Al2Rh4FeMg in P4/mmm, neutral magnesium-on-aluminum antisite (Mg_Al) (site 2 of 2), 32-atom cell by DFT-PBEsol → average outward displacement of the defect's nearest neighbors 0.045 angstrom, maximum atomic displacement in the host lattice 0.045 angstrom